DFT results

Y2O2Te [I4/mmm], -0.8% uniaxial strain along [100] / SevenNet-l3i5 (machine-learned potential) / volume 20 Å³/atom
HgAsAlSeTe3 [P1] / HSEsol / calculated band gap 1.3 eV
VF$_2$Cl$_2$ [P2/c, monoclinic], at 4.5 GPa / PBEsol+DMFT / calculated band gap 0.0 eV
ordered NbSe$_{1.75}$S$_{0.25}$ [P3m1, trigonal] / LDA / density of states within about 0.4 eV of the Fermi level 0.558 states/eV per atom
Mg$_4$CsSb$_3$ [P4/mmm, tetragonal] / r2SCAN / lowest optical phonon at the zone centre (negative if imaginary) 39.31 cm⁻¹ / mean electronic relative permittivity 7.408 / long-wavelength refractive index (mean over directions) 2.722
Ga$_2$AgTi [P4/mmm, tetragonal] / HSE06 / volume 16 Å³/atom
PtNbTi$_2$ [Fm-3m, cubic] / r2SCAN+SOC / formation energy -0.6 eV/atom
L10 IrTi / r2SCAN+SOC / density of states within about 0.2 eV of the Fermi level 0.896 states/eV per atom / mean Fermi velocity 4.437 10⁵ m/s / Drude plasma energy (mean over directions) 6.127 eV / Drude plasma energy (in the basal plane) 5.615 eV / Drude plasma energy (along c) 7.040 eV / resistivity times mean free path, ρλ (mean over directions) 6.795 10⁻¹⁶ Ω m²